DFT results

LaScNb2O8 (I-4) by PBEsol → ΔHf -3.2 eV per atom